| Crystal | Space group | Method | Remark | Highest Γ-point phonon frequency [cm-1] |
|---|---|---|---|---|
| PbCrF6 | R-3 | DFT-r2SCAN | doubtful: the cell isn't fully relaxed; without LO-TO splitting | 581 |